Simulation summary

| Crystal | Space group | System | Theory | Result |
|---|---|---|---|---|
| MoNbAg2Al4 | Pmm2 | -2.4% biaxial strain in the (100) plane | PET-MAD-S 1.6 (machine-learned potential) | energy relative to the unstrained cell 12.82 meV/atom; mean in-plane stress, positive in tension -5.526 GPa |
| Ga2PN | P-4m2 | - | PET-OMAD-S (machine-learned potential) | volume 15 Å³/atom |
| trigonal SnSi<sub>2</sub>C<sub>3</sub> | P3m1, no. 156 | - | revTPSS | hole mass (harmonic mean over directions) 0.488 m_e |
| Sn2Si3Ge5 | R3m | - | SevenNet-l3i5 (machine-learned potential) | shear modulus (Hill average) 24.28 GPa; Young's modulus (Hill average) 65.11 GPa; elastic constant C11 105.3 GPa; elastic constant C12 50.74 GPa; elastic constant C13 47.19 GPa; elastic constant C33 112.2 GPa |